DFT results

C15 CaAl$_2$ was studied in r2SCAN meta-GGA, where its crystal density equals 2.458 g/cm3, its average nearest-neighbor distance ⟨d$_{NN}$⟩ equals 2.984 Å, its a equals 7.980 Å and its average distance from the Al site to its 6 nearest neighbors equals 2.821 Å. Experiment gives it a density of 2.405 g/cm³ (X-ray density) and a = 8.04 Å (C15 (Cu2Mg type), diffraction).
Within DFT-LDA, In$_5$ScN$_6$ [P31m, trigonal] is found to have a crystal density of 6.585 g/cm3, an average nearest-neighbor distance ⟨d$_{NN}$⟩ of 2.107 Å, an a of 6.046 Å, a c of 5.600 Å and an average distance from the Sc site to its 4 nearest neighbors of 2.075 Å.
Within DFT (PBE), SbTe$_4$ [P4/mcc, tetragonal] (-2.25% biaxial strain in the (001) plane) is found to have a calculated energy gap of 0.00 eV.
Within DFT (PBEsol), tetragonal hafnium dioxide (-2% biaxial strain in the (001) plane) is found to have a direction-averaged optical dielectric constant of 4.978, a n$_∞$ (orientational average) of 2.231 and a birefringence Δn (n$_e$ − n$_o$) of -0.070. Experimentally, unstrained HfO2 (phase not stated) has an electronic permittivity of 4 (refractive index squared) and a refractive index of 1.95 (infrared).
Ga₂AsBr [R3m] (+1% (0001) biaxial strain, out-of-plane dimension fixed) was studied in rev-vdW-DF2, where its strain energy per atom equals 1.178 meV atom⁻¹ and its mean in-plane stress σ$_∥$ (positive = tensile) equals 0.803 GPa.
VTaO$_4$ [I4$_1$md, tetragonal] was studied in PBE+U, where its a equals 6.699 Å and its c equals 6.168 Å.
Within HSE06 hybrid DFT, TiSi$_3$O$_8$ [P3, trigonal] is found to have a calculated lowest direct band-gap energy E$_{dir}$ of 6.216 eV.
Pb$_2$GaNbO$_6$ [Amm2, orthorhombic] was studied in MACE-MPA-0 (machine-learned potential), where its lowest q = 0 optical phonon frequency ν$_{opt}$ (minus sign if imaginary) equals 44.85 1/cm.
Within PET-OMat-S (machine-learned potential), In$_6$GaAlN$_8$ [P3m1, trigonal] (-1.5% uniaxial strain along [0001]) is found to have a strain energy per atom of 2.121 meV atom⁻¹ and a σ (uniaxial, tension positive) of -3.021 GPa.
Within r2SCAN meta-GGA, Sr$_2$ZrTiO$_6$ [I4/m, tetragonal] (remark: doubtful: it includes the strain energy of another functional's geometry) is found to have a ΔE (vs. P4/mmm phase) of -35.44 meV atom⁻¹.
HgZn4S5 [R3m] (-0.5% uniaxial strain along [1-100]) was studied in Stillinger-Weber (force field), where its atomic volume equals 20.8 Å3/atom.
Within DFT (PBEsol), SrCaTi$_2$O$_6$ [I$\bar{4}$2m, tetragonal] (-3% biaxial strain in the (001) plane) is found to have an atomic volume of 11.0 Å3/atom.
CoNi$_2$TiAl$_4$ [Pmmm, orthorhombic] was studied in SevenNet-l3i5 (machine-learned potential), where its ΔH$_f$ equals -0.56 eV per atom.
In3As2Sb [P3m1] was studied in PET-OMAD-S (machine-learned potential), where its VRH shear modulus G equals 21.74 GPa, its VRH-averaged elastic modulus E equals 56.56 GPa, its C$_{11}$ equals 80.88 GPa, its C$_{12}$ equals 31.53 GPa, its C$_{13}$ equals 28.26 GPa and its C$_{33}$ equals 87.85 GPa.
Within Stillinger-Weber (force field), ordered CdS$_{0.5}$Te$_{0.5}$ [Cm, monoclinic] is found to have an atomic volume of 29.1 Å3/atom.
2H-lead diiodide [P$\bar{3}$m1, trigonal] (-2.4% biaxial strain in the (0001) plane) was studied in DFT-LDA, where its hole effective mass (harmonic mean over directions) equals 0.550 m₀.
Within DFT (PBE), a 2D sheet of Bi$_2$In$_2$SeTe$_5$ (remark: doubtful) is found to have a VBM depth below vacuum of 5.12 eV.
HfNbCN [R3m, rhombohedral] was studied in CHGNet 0.3.0 (machine-learned potential), where its atomic volume equals 11.7 Å3/atom.
Within DFT-LDA, 10H-zinc(II) sulfide [P6$_3$mc, hexagonal] is found to have a calculated lowest direct band-gap energy E$_{dir}$ of 1.798 eV. In the lab, ZnS (zincblende, F-43m) shows a band gap of 3.68 eV (300 K).
Within DFT (PBEsol), tricopper germanide (Cu$_3$Ge) [P$\bar{6}$m2, hexagonal] is found to have an atomic volume of 12.9 Å3/atom.
CoRh [P$\bar{6}$m2, hexagonal] was studied in DFT (PBE), where its crystal density equals 10.45 g/cm3, its average nearest-neighbor distance ⟨d$_{NN}$⟩ equals 2.602 Å, its a equals 2.659 Å, its c equals 4.203 Å and its average distance from the Rh site to its 12 nearest neighbors equals 2.631 Å.
In2Te5 [I4/m] was studied in DFT (PBE) (remark: without LO-TO splitting), where its top zone-centre optical mode equals 180 1/cm.
A 2D sheet of tungsten(IV) sulfide (WS$_2$) (+1% uniaxial strain along a shortest lattice vector) was studied in r2SCAN meta-GGA, where its VBM depth below vacuum equals 5.88 eV.
Pb2ZrTiO6 [P4/mmm] was studied in DFT-LDA, where its hole effective mass (harmonic mean over directions) equals 0.425 m₀.